{"compound": "alpha-cristobalite SiO₂ (101) surface carrying 4.9 × 10¹⁴ single silanols/cm²", "system": "band of the umbrella of CH3 bonded to C (mixed with the wag of CH2 bonded to C and N; 3 modes per cell) at the reacting site after the step O-H* + Hf(NEtMe)4 → O-Hf(NEtMe)3* + HNEtMe, 1.6 nm² cell", "method": "r²SCAN+rVV10", "remark": "the product may have lower forms", "assigned motion's contribution to the vibrational band [%]": 64}